First-principles data

non-crystalline SiO$_2$ with 4.1 F atoms per square nanometre, etch step (*O)SiF3 + H(g) → *OH + SiF3(g) (H• breaking the last Si-O back bond, from the O side; once the site has reacted with 2 HF), site with one Si atom initially bonded to three F (1.56, 1.57, 1.57 Å) and one O (1.60 Å), 1.45 nm² surface cell; r2SCAN+rVV10 (remark: one patch of a glass that a learned potential made; one site of one small amorphous model; the surface is metastable, as it has a lower form); d(O–H) of the new bond in the product 0.97 angstrom